First-principles data

monoclinic hafnium oxide (space group P21/c, no. 14), tantalum–carbon defect pair (Ta(Hf)–C(O)), charge 0, spin 1/2, on the O site with 4 Hf at a mean 2.20 Å, about C1 symmetry, nucleus: C with 1 Ta at 2.03 Å and 3 Hf at 2.25 to 2.34 Å, part of the defect and with the most spin; r²SCAN on HSE06 geometries (remark: this charge is never the stable one); net spin on the atom (in its Voronoi cell) 0.680 electrons
4H-silicon carbide (space group P63mc, no. 186), phosphorus–magnesium defect pair (P(C)–Mg(Si)), 4H polytype, charge +2, spin 3/2, on the quasi-cubic site of C and the quasi-cubic site of Si, about C3v symmetry, nucleus: P with 3 Si at 2.17 Å and 1 Mg at 2.39 Å, part of the defect, 3.18 Å from the atom with the most spin; DD-PBE0 on HSE06 geometries; net spin on the atom (in its Voronoi cell) 0.216 electrons